Calculated properties

transition-state theory on optB88-vdW//r²SCAN+rVV10 predicts that the reaction Mo(NtBu)2(NMe2)2 → Mo(NtBu)2(NMe2)* + NMe2* (Mo(NtBu)2(NMe2)2 = bis(tert-butylimido)bis(dimethylamido)molybdenum) at a full inhibitor layer of bis(dimethylamino)dimethylsilane (bound by SiMe2(NMe2)2 → SiC6H17N2* + ½ H2; 2.0 per nm²) on clean Mo(110) (1.54 nm² cell, gas at 10 Pa) (remark: not checked against measurements; a higher saddle may lie on the way; a product has no bond to the surface, and might desorb; an unconfirmed saddle; the inhibitors move aside, over an unknown barrier; with estimated vibrations) has a log10 of the site-normalized net reaction rate in s⁻¹ at 150 °C, with competing channels neglected of -36.0, a log10 of the site-normalized net reaction rate in s⁻¹ at 250 °C, with competing channels neglected of -30.6 and a log10 of the site-normalized net reaction rate in s⁻¹ at 350 °C, with competing channels neglected of -26.8.

B2GP-PLYP-D3(BJ)//ωB97X-D3(BJ) gives the gas-phase dissociative electron attachment e⁻ + Mo(NtBu)Cl → Mo(NtBu) + Cl⁻ (remark: not checked against measurements; a ground state's spin is unsure; spin-contaminated) a minimum energy thermochemically required for the reaction at 0 K of 1.55 eV.